Computed values

## KScCdF₆ [P312]
HSE06 results
theoretical minimum direct energy gap: 7.359 eV